Computed values

Within HSE06, an interstitial Mn atom (Mnᵢ) in 2H-molybdenum(IV) telluride [P6₃/mmc] is found to have a minimum Mn–Te interatomic distance in charge state +1 of 2.75 angstrom, a minimum Mn–Mo interatomic distance in charge state 0 of 2.38 angstrom and a minimum Mn–Mo interatomic distance in charge state -1 of 2.40 angstrom.